First-principles data

Q: What does DFT-PBEsol give for F4 Mn1 Zn1 (P-1) (remark: not the ground state)?
A: The electron band mass is 0.46 mₑ.